Computed values

According to r2SCAN meta-GGA, Ga₄SSe₅ [C2/m, monoclinic] has an electronic DOS in a window of about ±0.2 eV centered on the Fermi energy of 0.099 states/eV per atom.

According to DFT-LDA, Y4CoCuS2 [Amm2] (-3% biaxial strain in the (001) plane) has an electronic DOS in a window of about ±0.2 eV centered on the Fermi energy of 0.666 states/eV per atom.